Relaxed structures from a DFT study of a vacancy of O next to interstitial H in HfZrO4 (Pc)

They can include metastable forms and reference structures, such as a clean host or a free molecule. Learned potentials proposed many of the starting structures, and made any amorphous part.

A periodic cell (HHf24O95Zr24, charge -3), relaxed in HSE06:
144
Lattice="-5.2731 -10.1022 5.0861 -5.25 5.0511 -10.1482 5.2808 -5.0511 -10.1641" pbc="T T T"
Zr -0.14 -1.178 -17.767
O -1.387 -4.872 -16.512
O -1.406 0.175 -16.534
O -0.694 -2.197 -15.967
Hf 0.2 -3.906 -15.285
Hf -2.448 -6.234 -15.231
Hf -2.39 -1.156 -15.203
O -3.818 -5.235 -13.962
O -1.187 -4.864 -13.998
O -1.257 0.244 -14.007
O -3.823 -0.228 -13.941
H 0.918 -2.712 -13.781
O -4.568 -7.916 -13.44
O -1.917 -7.222 -13.427
O -4.529 -2.881 -13.404
O -1.796 -2.236 -13.412
Zr -2.788 -8.901 -12.682
Zr -5.42 -6.241 -12.672
Zr -0.118 -6.153 -12.677
Zr -2.752 -3.86 -12.698
Zr -2.725 1.143 -12.699
Zr 0.087 -1.483 -12.485
Zr 2.279 -3.614 -12.44
O -4.057 -10.277 -11.415
O -1.414 -9.926 -11.42
O 1.289 -5.377 -11.364
O -4.036 -5.225 -11.405
O -1.427 -4.907 -11.415
O 3.921 -4.871 -11.44
O -4.029 -0.177 -11.414
O -1.401 0.205 -11.377
O -3.344 -7.908 -10.89
O -0.706 -7.255 -10.871
O -3.29 -2.849 -10.874
O -5.944 -2.187 -10.857
O -3.335 2.199 -10.864
O -5.939 -7.232 -10.816
O -0.633 -2.092 -10.584
O 2.135 -3.178 -10.269
Hf 2.835 -6.2 -10.18
Hf 0.206 -3.897 -10.163
Hf -5.07 1.185 -10.156
Hf -2.442 -11.311 -10.141
Hf -5.099 -8.961 -10.107
Hf 0.184 -8.924 -10.145
Hf -2.45 -6.245 -10.137
Hf -5.056 -3.874 -10.148
Hf -2.434 -1.144 -10.129
O -3.783 -10.273 -8.877
O -1.186 -9.944 -8.894
O -3.818 -5.229 -8.871
O -6.42 -4.863 -8.877
O -1.226 -4.88 -8.881
O 4.073 -4.885 -8.905
O -3.835 -0.173 -8.88
O -6.452 0.177 -8.891
O -1.213 0.216 -8.851
O 1.393 -5.336 -8.845
O -1.775 -12.413 -8.545
O -4.561 2.182 -8.358
O 0.684 -7.963 -8.306
O -4.547 -7.916 -8.334
O -1.917 -7.253 -8.34
O -7.183 -7.204 -8.296
O 3.344 -7.244 -8.346
O -4.551 -2.872 -8.341
O -7.167 -2.179 -8.348
O -1.984 -2.133 -8.271
O 0.618 -2.947 -8.172
Zr 2.444 -3.857 -7.686
Zr -0.185 -11.31 -7.628
Zr -2.786 -8.937 -7.591
Zr 2.47 -8.907 -7.616
Zr -5.399 -6.232 -7.601
Zr -0.146 -6.226 -7.605
Zr -8.019 -3.869 -7.605
Zr -2.769 -3.857 -7.588
Zr -5.414 -1.185 -7.625
Zr -0.181 -1.199 -7.582
Zr -2.778 1.194 -7.619
O -1.384 -9.915 -6.357
O 1.229 -10.308 -6.342
O -9.276 -5.242 -6.33
O -4.037 -5.211 -6.323
O 1.233 -5.243 -6.318
O -6.656 -4.852 -6.327
O -1.407 -4.88 -6.331
O -4.05 -0.197 -6.336
O -1.443 0.186 -6.33
O -4.028 -10.209 -6.249
O -3.375 2.202 -5.87
O -0.761 -12.318 -5.849
O -3.356 -7.873 -5.795
O 1.93 -7.922 -5.784
O -5.971 -7.218 -5.784
O -0.71 -7.244 -5.769
O -8.625 -2.861 -5.791
O 1.939 -2.868 -5.772
O -3.344 -2.843 -5.765
O -5.99 -2.191 -5.808
O -0.737 -2.201 -5.766
Hf 0.157 -13.999 -5.113
Hf -2.523 -11.32 -5.096
Hf -5.114 -8.918 -5.055
Hf 0.182 -8.944 -5.084
Hf -7.716 -6.218 -5.076
Hf -2.445 -6.228 -5.054
Hf 0.202 -3.867 -5.078
Hf -5.071 -3.847 -5.055
Hf -2.447 -1.135 -5.003
O -1.058 0.029 -3.883
O -3.872 -10.313 -3.767
O -1.216 -9.925 -3.827
O -9.101 -5.224 -3.804
O -3.826 -5.206 -3.796
O -6.463 -4.853 -3.802
O -1.189 -4.87 -3.803
O -3.846 -0.026 -3.784
O -4.546 -7.907 -3.27
O -7.198 -7.222 -3.285
O 0.721 -2.89 -3.273
O -4.558 -2.818 -3.259
O -1.926 -7.238 -3.248
O -1.95 -2.186 -3.227
O -1.938 -12.219 -3.137
Zr -2.805 -8.945 -2.53
Zr -5.43 -6.228 -2.538
Zr -0.149 -6.236 -2.54
Zr -2.793 -3.855 -2.504
Zr -0.137 -1.185 -2.535
O -1.416 -9.909 -1.253
O -4.063 -5.24 -1.256
O -1.416 -4.886 -1.268
O -4.072 -10.277 -1.231
O -5.979 -7.264 -0.803
O -3.336 -7.908 -0.723
O -3.332 -2.909 -0.667
O -0.731 -2.212 -0.728
Hf -2.444 -11.295 0.016
Hf -5.109 -8.912 0.04
Hf -2.46 -6.231 0.002
O -3.767 -10.267 1.285
O -3.833 -5.245 1.272
O -4.513 -7.92 1.815

A periodic cell (HHf24O95Zr24, charge -1), relaxed in HSE06:
144
Lattice="-5.2731 -10.1022 5.0861 -5.25 5.0511 -10.1482 5.2808 -5.0511 -10.1641" pbc="T T T"
Zr -0.135 -1.194 -17.777
O -1.392 -4.889 -16.471
O -1.405 0.177 -16.493
O -0.705 -2.211 -15.962
Hf -2.422 -6.265 -15.183
Hf 0.192 -3.897 -15.23
Hf -2.428 -1.178 -15.221
O -3.811 -5.23 -13.962
O -3.806 -0.175 -13.96
O -1.178 0.178 -13.964
O -1.173 -4.874 -13.947
O -4.528 -7.941 -13.396
O -1.879 -7.235 -13.388
O -4.546 -2.877 -13.418
O 0.724 -2.857 -13.443
O -1.91 -2.18 -13.416
Zr -0.144 -6.253 -12.671
Zr -5.397 -6.25 -12.71
Zr -2.767 -3.872 -12.688
Zr 2.496 -3.852 -12.689
Zr -0.132 -1.176 -12.677
Zr -2.769 1.188 -12.684
Zr -2.706 -9.038 -12.601
H -0.843 -9.33 -11.729
O -4.082 -10.296 -11.368
O -4.021 -5.267 -11.416
O 1.25 -5.217 -11.419
O 3.874 -4.856 -11.421
O -1.402 -4.847 -11.407
O -4.031 -0.192 -11.415
O -1.412 0.178 -11.414
O -5.952 -7.242 -10.885
O -3.346 -2.869 -10.884
O 1.92 -2.844 -10.88
O -5.974 -2.199 -10.873
O -0.706 -2.2 -10.879
O -3.361 2.193 -10.905
O -3.242 -7.993 -10.8
O -0.638 -7.135 -10.768
Hf -2.532 -11.314 -10.197
Hf 2.838 -6.201 -10.157
Hf -5.073 -3.889 -10.162
Hf 0.189 -3.883 -10.153
Hf -2.438 -1.189 -10.155
Hf -5.084 -8.919 -10.135
Hf 0.277 -8.871 -10.143
Hf -2.428 -6.232 -10.136
Hf -5.08 1.171 -10.149
O -1.205 -9.909 -9.047
O -3.845 -10.278 -8.859
O -3.823 -5.228 -8.886
O 1.447 -5.227 -8.887
O -6.459 -4.869 -8.892
O -1.192 -4.863 -8.874
O 4.075 -4.869 -8.891
O -3.819 -0.191 -8.895
O -1.177 0.126 -8.893
O -6.448 0.168 -8.869
O -7.187 -7.234 -8.365
O 3.347 -7.236 -8.357
O -4.559 -2.877 -8.355
O -1.918 -12.272 -8.312
O -4.558 -7.907 -8.346
O 0.729 -7.914 -8.303
O -1.928 -7.212 -8.302
O 0.711 -2.875 -8.347
O -7.19 -2.184 -8.325
O -1.925 -2.194 -8.343
O -4.565 2.159 -8.34
Zr -0.166 -11.266 -7.663
Zr -2.801 -8.911 -7.628
Zr 2.501 -8.926 -7.582
Zr -5.421 -6.225 -7.61
Zr -0.154 -6.229 -7.599
Zr -8.049 -3.866 -7.594
Zr -2.785 -3.869 -7.605
Zr 2.487 -3.864 -7.615
Zr -5.415 -1.205 -7.596
Zr -0.142 -1.193 -7.609
Zr -2.781 1.164 -7.636
O -1.407 -9.912 -6.403
O -4.049 -10.265 -6.316
O 1.216 -10.29 -6.345
O -9.307 -5.224 -6.325
O -4.046 -5.238 -6.334
O 1.222 -5.23 -6.337
O -6.673 -4.873 -6.336
O -1.412 -4.865 -6.326
O -4.046 -0.213 -6.334
O -1.406 0.193 -6.336
O -0.702 -12.28 -5.795
O -3.346 -7.907 -5.789
O 1.928 -7.915 -5.784
O -5.989 -7.256 -5.845
O -0.708 -7.237 -5.783
O -8.602 -2.869 -5.776
O -3.348 -2.859 -5.809
O 1.92 -2.85 -5.814
O -5.978 -2.211 -5.791
O -0.717 -2.193 -5.802
O -3.362 2.151 -5.827
Hf 0.201 -13.958 -5.051
Hf -2.446 -11.263 -5.089
Hf 0.186 -8.931 -5.087
Hf -7.719 -6.24 -5.067
Hf -2.461 -6.226 -5.059
Hf 0.183 -3.871 -5.072
Hf -2.456 -1.178 -5.068
Hf -5.093 -8.887 -5.023
Hf -5.077 -3.887 -5.047
O -3.819 -10.279 -3.796
O -1.194 -9.925 -3.843
O -9.105 -5.289 -3.784
O -3.813 -5.188 -3.809
O -6.494 -4.889 -3.806
O -1.182 -4.874 -3.801
O -3.82 -0.165 -3.805
O -1.191 0.179 -3.804
O -7.17 -7.351 -3.379
O -1.927 -12.285 -3.279
O -1.929 -7.222 -3.257
O 0.708 -2.864 -3.28
O -4.522 -2.835 -3.293
O -1.912 -2.187 -3.274
O -4.578 -7.91 -3.233
Zr -2.818 -8.894 -2.53
Zr -0.148 -6.243 -2.533
Zr -2.779 -3.876 -2.541
Zr -0.15 -1.181 -2.527
Zr -5.537 -6.171 -2.404
O -4.052 -10.286 -1.251
O -1.41 -9.921 -1.281
O -1.399 -4.862 -1.255
O -3.998 -5.265 -1.206
O -3.354 -7.924 -0.694
O -3.321 -2.836 -0.738
O -0.715 -2.184 -0.719
O -6.003 -7.198 -0.644
Hf -2.455 -11.267 -0.008
Hf -5.093 -8.921 0.018
Hf -2.452 -6.228 0.01
O -3.835 -10.275 1.271
O -3.823 -5.212 1.294
O -4.566 -7.913 1.821

A periodic cell (HHf24O95Zr24, net moment 1 μB), relaxed in HSE06:
144
Lattice="-5.2731 -10.1022 5.0861 -5.25 5.0511 -10.1482 5.2808 -5.0511 -10.1641" pbc="T T T"
Zr -0.133 -1.188 -17.759
O -1.387 -4.88 -16.506
O -1.394 0.18 -16.49
O -0.701 -2.201 -15.958
Hf -2.41 -6.223 -15.217
Hf 0.189 -3.887 -15.21
Hf -2.432 -1.181 -15.222
O -3.819 -5.247 -13.959
O -1.22 -4.857 -13.982
O -3.805 -0.174 -13.957
O -1.176 0.179 -13.962
O -4.533 -7.918 -13.417
O -1.86 -7.266 -13.427
O -4.54 -2.877 -13.426
O 0.72 -2.862 -13.426
O -1.914 -2.174 -13.416
Zr -2.77 -8.917 -12.682
Zr -5.403 -6.233 -12.681
Zr -2.756 -3.883 -12.695
Zr 2.493 -3.865 -12.684
Zr -0.139 -1.184 -12.684
Zr -2.772 1.182 -12.685
Zr -0.119 -6.278 -12.631
O -4.033 -10.286 -11.411
O -1.398 -9.919 -11.412
O -4.027 -5.231 -11.414
O 1.275 -5.22 -11.395
O -1.384 -4.873 -11.418
O 3.881 -4.861 -11.419
O -4.033 -0.179 -11.409
O -1.404 0.186 -11.412
O -3.339 -7.907 -10.877
O -5.974 -7.244 -10.871
O -3.335 -2.856 -10.878
O 1.921 -2.84 -10.883
O -5.971 -2.196 -10.879
O -0.705 -2.19 -10.872
O -3.341 2.2 -10.879
O -0.715 -7.22 -10.756
Hf 0.19 -8.924 -10.164
Hf 2.828 -6.213 -10.154
Hf 0.196 -3.877 -10.152
Hf -2.445 -11.282 -10.143
Hf -5.074 -8.928 -10.147
Hf -2.442 -6.226 -10.135
Hf -5.069 -3.874 -10.148
Hf -2.44 -1.179 -10.147
Hf -5.067 1.182 -10.139
O -3.818 -10.279 -8.88
O -1.188 -9.919 -8.885
O -3.826 -5.224 -8.88
O 1.447 -5.225 -8.877
O -6.452 -4.876 -8.883
O -1.191 -4.857 -8.875
O 4.085 -4.874 -8.89
O -3.812 -0.169 -8.879
O -6.449 0.177 -8.887
O -1.179 0.184 -8.879
O -1.912 -12.286 -8.351
O 3.349 -7.236 -8.357
O -7.186 -2.185 -8.354
O -4.554 -7.924 -8.347
O 0.715 -7.923 -8.341
O -7.193 -7.235 -8.343
O -1.941 -7.211 -8.302
O -4.548 -2.868 -8.35
O 0.714 -2.863 -8.347
O -1.923 -2.174 -8.339
O -4.546 2.189 -8.349
Zr -0.146 -11.28 -7.61
Zr -2.779 -8.915 -7.602
Zr 2.485 -8.918 -7.614
Zr -5.418 -6.249 -7.621
Zr -0.15 -6.24 -7.61
Zr -8.051 -3.857 -7.601
Zr -2.775 -3.866 -7.613
Zr 2.484 -3.864 -7.608
Zr -5.411 -1.18 -7.613
Zr -0.151 -1.185 -7.604
Zr -2.778 1.192 -7.597
O -4.041 -10.275 -6.331
O 1.232 -10.286 -6.342
O -1.405 -9.917 -6.336
O -9.306 -5.238 -6.328
O -4.045 -5.248 -6.345
O 1.221 -5.233 -6.337
O -6.673 -4.875 -6.339
O -1.414 -4.865 -6.327
O -4.045 -0.187 -6.328
O -1.415 0.183 -6.331
O -0.714 -12.29 -5.8
O -3.346 -7.903 -5.79
O 1.919 -7.91 -5.804
O -5.983 -7.244 -5.802
O -0.716 -7.238 -5.785
O -8.612 -2.859 -5.789
O -3.368 -2.863 -5.802
O 1.911 -2.853 -5.805
O -5.997 -2.22 -5.848
O -0.729 -2.195 -5.792
O -3.352 2.196 -5.801
Hf 0.19 -13.97 -5.073
Hf -2.45 -11.273 -5.065
Hf -5.082 -8.92 -5.065
Hf 0.187 -8.929 -5.078
Hf -7.716 -6.232 -5.063
Hf -2.448 -6.223 -5.063
Hf -5.105 -3.898 -5.146
Hf 0.18 -3.874 -5.076
Hf -2.475 -1.177 -5.07
O -3.826 -10.268 -3.798
O -1.195 -9.916 -3.805
O -9.082 -5.225 -3.797
O -3.828 -5.122 -3.809
O -6.432 -4.856 -3.806
O -1.178 -4.881 -3.8
O -3.809 -0.156 -3.794
O -1.189 0.159 -3.805
H -4.544 -2.839 -3.43
O -1.924 -12.283 -3.267
O -4.548 -7.886 -3.279
O -7.189 -7.223 -3.262
O -1.937 -7.214 -3.255
O 0.687 -2.868 -3.269
O -2.001 -2.185 -3.253
Zr -2.787 -8.913 -2.526
Zr -5.42 -6.224 -2.521
Zr -0.136 -6.25 -2.535
Zr -2.739 -3.895 -2.489
Zr -0.156 -1.182 -2.528
O -4.054 -10.281 -1.255
O -1.416 -9.92 -1.263
O -4.026 -5.251 -1.258
O -1.406 -4.872 -1.258
O -3.358 -7.917 -0.717
O -5.988 -7.245 -0.725
O -3.364 -2.838 -0.746
O -0.733 -2.203 -0.736
Hf -2.46 -11.274 0.005
Hf -5.098 -8.929 0.015
Hf -2.458 -6.241 0.01
O -3.833 -10.276 1.275
O -3.832 -5.226 1.27
O -4.569 -7.917 1.814

A periodic cell (HHf24O95Zr24, charge +1), relaxed in HSE06:
144
Lattice="-5.2731 -10.1022 5.0861 -5.25 5.0511 -10.1482 5.2808 -5.0511 -10.1641" pbc="T T T"
Zr -0.13 -1.179 -17.764
O -1.398 -4.871 -16.496
O -1.39 0.194 -16.489
O -0.702 -2.194 -15.964
Hf -2.439 -6.225 -15.224
Hf 0.195 -3.87 -15.226
Hf -2.43 -1.168 -15.223
O -3.815 -5.225 -13.956
O -1.179 -4.874 -13.964
O -3.808 -0.171 -13.959
O -1.172 0.176 -13.958
O -4.538 -7.917 -13.427
O -1.91 -7.239 -13.431
O -4.552 -2.866 -13.421
O 0.724 -2.865 -13.431
O -1.914 -2.183 -13.427
Zr -2.765 -8.921 -12.681
Zr -5.397 -6.248 -12.676
Zr -0.146 -6.24 -12.685
Zr -2.777 -3.863 -12.68
Zr 2.481 -3.868 -12.684
Zr -0.14 -1.188 -12.684
Zr -2.765 1.18 -12.682
O -4.025 -10.284 -11.411
O -1.378 -9.934 -11.416
O -4.047 -5.227 -11.408
O 1.224 -5.238 -11.413
O -1.412 -4.874 -11.412
O 3.858 -4.872 -11.421
O -4.031 -0.187 -11.406
O -1.399 0.184 -11.404
O -3.342 -7.907 -10.883
O -0.711 -7.255 -10.88
O -5.973 -7.238 -10.872
O 1.913 -2.858 -10.894
O -3.367 -2.842 -10.879
O -6.051 -2.214 -10.887
O -0.721 -2.203 -10.887
O -3.337 2.2 -10.881
Hf 2.817 -6.227 -10.152
Hf -2.431 -11.28 -10.144
Hf -5.069 -8.926 -10.143
Hf 0.198 -8.928 -10.149
Hf -2.446 -6.233 -10.143
Hf -5.081 -3.87 -10.142
Hf 0.18 -3.877 -10.148
Hf -2.44 -1.178 -10.14
Hf -5.052 1.191 -10.144
O -3.804 -10.28 -8.885
O -1.173 -9.933 -8.884
O -3.824 -5.226 -8.883
O 1.446 -5.222 -8.887
O -6.452 -4.874 -8.876
O -1.19 -4.875 -8.882
O 4.079 -4.873 -8.893
O -3.815 -0.172 -8.876
O -6.45 0.174 -8.886
O -1.175 0.174 -8.87
O -1.897 -12.305 -8.362
O 0.71 -7.909 -8.354
O 3.348 -7.23 -8.354
O 0.712 -2.861 -8.355
O -7.179 -2.189 -8.37
O -4.548 -7.921 -8.34
O -7.183 -7.235 -8.343
O -1.921 -7.231 -8.341
O -4.549 -2.862 -8.35
O -1.912 -2.181 -8.338
O -4.545 2.187 -8.34
Zr -0.136 -11.285 -7.611
Zr -2.777 -8.916 -7.601
Zr 2.482 -8.893 -7.592
Zr -5.408 -6.239 -7.601
Zr -0.147 -6.23 -7.605
Zr -8.041 -3.863 -7.597
Zr -2.779 -3.87 -7.609
Zr 2.484 -3.86 -7.617
Zr -5.406 -1.191 -7.589
Zr -0.146 -1.186 -7.595
Zr -2.78 1.186 -7.6
O -4.045 -10.284 -6.335
O 1.22 -10.277 -6.334
O -1.406 -9.926 -6.339
O -9.305 -5.228 -6.329
O -4.038 -5.237 -6.332
O 1.228 -5.219 -6.337
O -6.672 -4.871 -6.329
O -1.407 -4.859 -6.332
O -4.05 -0.181 -6.326
O -1.431 0.171 -6.32
O -0.718 -12.308 -5.821
O -3.344 -7.917 -5.781
O 1.909 -7.895 -5.805
O -5.974 -7.245 -5.788
O -0.72 -7.241 -5.801
O -3.355 -2.86 -5.804
O -8.624 -2.845 -5.813
O 1.897 -2.815 -5.831
O -5.989 -2.202 -5.804
O -0.709 -2.178 -5.791
O -3.334 2.195 -5.795
Hf 0.181 -13.982 -5.074
Hf -2.447 -11.297 -5.09
Hf -5.086 -8.928 -5.063
Hf 0.184 -8.919 -5.076
Hf -7.709 -6.224 -5.059
Hf -2.452 -6.226 -5.071
Hf -5.088 -3.879 -5.067
Hf 0.182 -3.871 -5.071
Hf -2.471 -1.193 -5.065
O -3.82 -10.3 -3.815
O -1.202 -9.921 -3.811
O -9.088 -5.226 -3.796
O -3.831 -5.23 -3.8
O -6.459 -4.876 -3.8
O -1.193 -4.881 -3.804
O -3.828 -0.179 -3.797
O -1.201 0.163 -3.795
O -1.919 -12.282 -3.28
O -7.176 -7.239 -3.26
O -1.937 -7.231 -3.255
O -4.557 -2.872 -3.264
O 0.711 -2.871 -3.27
O -1.924 -2.192 -3.266
O -4.529 -7.934 -3.233
Zr -2.753 -8.965 -2.606
Zr -5.411 -6.242 -2.533
Zr -0.154 -6.236 -2.532
Zr -2.787 -3.867 -2.533
Zr -0.151 -1.204 -2.513
O -4.051 -10.159 -1.259
O -1.442 -9.903 -1.257
O -1.388 -4.84 -1.253
O -4.005 -5.29 -1.236
H -3.336 -7.876 -0.72
O -5.93 -7.262 -0.72
O -3.354 -2.871 -0.723
O -0.719 -2.186 -0.715
Hf -2.454 -11.276 0.018
Hf -2.411 -6.14 0.038
Hf -5.168 -8.964 0.055
O -3.84 -10.272 1.269
O -3.821 -5.206 1.292
O -4.534 -7.896 1.752

A periodic cell (HHf24O95Zr24, charge +2, net moment 1 μB), relaxed in HSE06:
144
Lattice="-5.2731 -10.1022 5.0861 -5.25 5.0511 -10.1482 5.2808 -5.0511 -10.1641" pbc="T T T"
Zr -0.121 -1.188 -17.75
O -1.38 -4.878 -16.493
O -1.392 0.182 -16.495
O -0.701 -2.195 -15.963
Hf -2.425 -6.229 -15.223
Hf 0.197 -3.869 -15.244
Hf -2.439 -1.173 -15.223
O -3.815 -5.232 -13.968
O -1.213 -4.822 -13.967
O -3.806 -0.17 -13.953
O -1.177 0.184 -13.965
O -4.533 -7.908 -13.422
O -1.866 -7.214 -13.398
O -4.537 -2.871 -13.439
O 0.721 -2.888 -13.422
O -1.915 -2.167 -13.417
Zr -2.794 -8.899 -12.677
Zr -5.403 -6.219 -12.681
Zr -0.173 -6.083 -12.658
Zr 2.496 -3.861 -12.694
Zr -2.792 -3.849 -12.692
Zr -0.144 -1.186 -12.689
Zr -2.776 1.186 -12.684
O -4.037 -10.275 -11.409
O -1.42 -9.909 -11.403
O 1.276 -5.263 -11.378
O -4.021 -5.225 -11.418
O -1.376 -4.856 -11.412
O 3.893 -4.844 -11.417
O -4.038 -0.167 -11.404
O -1.405 0.187 -11.416
O -3.327 -7.9 -10.874
O -5.974 -7.241 -10.877
O -0.623 -7.25 -10.903
O 1.937 -2.861 -10.884
O -3.348 -2.842 -10.886
O -5.97 -2.194 -10.863
O -0.703 -2.187 -10.868
O -3.37 2.219 -10.874
Hf -2.462 -11.284 -10.149
Hf 0.1 -8.954 -10.076
Hf -5.083 -8.923 -10.144
Hf -2.428 -6.232 -10.14
Hf 2.871 -6.13 -10.107
Hf -5.066 -3.878 -10.139
Hf 0.212 -3.839 -10.117
Hf -2.441 -1.172 -10.147
Hf -5.076 1.182 -10.137
O -3.824 -10.288 -8.879
O -1.204 -9.946 -8.864
O -3.796 -5.231 -8.9
O 1.467 -5.194 -8.857
O -6.45 -4.877 -8.876
O -1.171 -4.876 -8.881
O 4.094 -4.877 -8.902
O -3.824 -0.174 -8.88
O -6.452 0.18 -8.873
O -1.193 0.193 -8.884
O -1.915 -12.301 -8.352
O -4.542 -7.924 -8.352
O 0.755 -7.89 -8.4
O -1.884 -7.263 -8.378
O 3.363 -7.232 -8.374
O -4.539 2.196 -8.356
O -7.192 -7.234 -8.346
O -4.547 -2.884 -8.32
O 0.717 -2.846 -8.339
O -7.18 -2.186 -8.343
O -1.918 -2.173 -8.341
Zr -0.142 -11.311 -7.59
Zr -2.788 -8.925 -7.6
Zr 2.496 -8.916 -7.621
Zr -5.418 -6.263 -7.626
Zr -0.13 -6.226 -7.603
Zr -8.048 -3.874 -7.605
Zr -2.759 -3.867 -7.615
Zr 2.494 -3.834 -7.581
Zr -5.403 -1.187 -7.599
Zr -0.147 -1.16 -7.606
Zr -2.775 1.188 -7.616
O 1.238 -10.286 -6.353
O -4.03 -5.26 -6.376
O -4.042 -10.287 -6.333
O -1.404 -9.923 -6.337
O -9.307 -5.245 -6.328
O 1.226 -5.223 -6.328
O -6.663 -4.871 -6.327
O -1.404 -4.87 -6.333
O -4.024 -0.183 -6.334
O -1.398 0.207 -6.336
O -0.706 -12.288 -5.795
O -3.352 -7.912 -5.811
O 1.916 -7.901 -5.828
O -0.713 -7.257 -5.825
O -5.989 -7.246 -5.806
O -8.601 -2.858 -5.795
O -3.358 -2.876 -5.764
O 1.909 -2.84 -5.8
O -5.968 -2.202 -5.787
O -0.726 -2.184 -5.803
O -3.352 2.196 -5.806
Hf -5.089 -3.934 -5.181
Hf 0.21 -13.961 -5.079
Hf -2.45 -11.27 -5.064
Hf -5.087 -8.927 -5.073
Hf 0.187 -8.94 -5.091
Hf -2.437 -6.255 -5.088
Hf -7.712 -6.236 -5.053
Hf 0.191 -3.861 -5.079
Hf -2.452 -1.171 -5.087
O -3.829 -10.267 -3.803
O -1.196 -9.913 -3.809
O -9.073 -5.215 -3.795
O -3.804 -5.209 -3.838
O -1.166 -4.886 -3.807
O -6.401 -4.828 -3.773
O -3.868 -0.214 -3.789
O -1.211 0.162 -3.809
O -1.92 -12.276 -3.268
O -4.552 -7.901 -3.284
O -1.917 -7.22 -3.271
O 0.682 -2.865 -3.266
O -1.99 -2.187 -3.271
O -7.174 -7.207 -3.249
O -4.601 -2.914 -3.157
H -5.296 -3.477 -2.791
Zr -2.661 -3.953 -2.596
Zr -2.783 -8.907 -2.536
Zr -5.405 -6.252 -2.499
Zr -0.126 -6.261 -2.519
Zr -0.168 -1.184 -2.532
O -4.042 -10.259 -1.254
O -1.412 -9.903 -1.258
O -4.052 -5.028 -1.277
O -1.42 -4.882 -1.253
O -3.391 -7.843 -0.759
O -0.843 -2.244 -0.764
O -5.976 -7.214 -0.706
Hf -2.454 -11.263 0.005
Hf -5.095 -8.922 0.014
Hf -2.449 -6.233 0.033
O -3.841 -10.274 1.268
O -3.852 -5.232 1.265
O -4.561 -7.93 1.816
